First-principles data

Titanium-site niobium (Nb_Ti) (site 1 of 2) in HfZrTi₂Se₈ in Pmm2, No. 25 (1 in every 4 substituted) was studied in revPBE (remark: doubtful), where its M_tot per cell equals 0.166 Bohr magnetons and its largest atomic spin magnetic moment equals 0.074 Bohr magnetons.

Within r2SCAN+D3(BJ), selenium-site arsenic (As_Se) in NbWS₃Se in P3m1, No. 156 (dopant: As, 25%) (remark: doubtful) is found to have a density of states N(E) averaged over approximately EF ± 0.4 eV of 0.502 states/eV per atom.

A neutral nitrogen vacancy defect (Vac_N) in Nb₂CN in P-3m1, No. 164 (+2% biaxial (0001) strain, 36-atom supercell, elemental reference states) was studied in LDA (remark: doubtful: it includes the strain energy of another functional's geometry), where its formation energy equals 2.3 eV.

Within PBEsol, a (001) film of CdIn2 (about 8 Å thick ({111} on the underlying cubic axes)) is found to have a WF of 4.1 eV.

Within PET-OMAD-S (machine-learned potential), ordered InP₀.₅Sb₀.₅(11-20) in P3m1, No. 156 (film thickness 8.7 Å) is found to have a γ_surf of 0.4 J m⁻².

Within PBEsol, ScInAlGaO₆ in R3, No. 146 is found to have a bulk modulus B of 200 GPa.

Within vdW-DF-cx, Na₂Au(1 0 1) in I4/mcm, No. 140 (film thickness 8.7 Å) is found to have a WF of 2.4 eV.

Within HSE03, a two-dimensional (2D) nanosheet of aluminium nitride (AlN) is found to have a theoretical largest energy gap near the Fermi level of 3.792 eV and a theoretical HOMO-LUMO gap of 3.792 eV.